DFT results

CsLiHg4Bi2 (P3m1) by r2SCAN => cell volume per atom 32.7 Å^3/atom
BaLuP2O8 (P-3m1), at 8 GPa by HSE06 => density of states N(E) averaged over approximately EF ± 0.4 eV 0.581 states/eV per atom
MgSiO3 ilmenite, biaxial ε∥ = -1.5%, (11-20) plane by HSE06 => strong-absorption onset (α = 10 μm⁻¹) 9.152 eV, R(589 nm) 6.110 %, optical constant n at 589 nm 1.657, optical extinction coefficient at a wavelength of 589 nm 0.000, optical constant n at 193 nm 1.765, optical extinction coefficient at a wavelength of 193 nm 0.000; vs experimental value: unstrained MgSiO3 (enstatite): refractive index 1.65 (approximate average index)
Sn4GaS8 (F-43m) by HSE06 => B0 47 GPa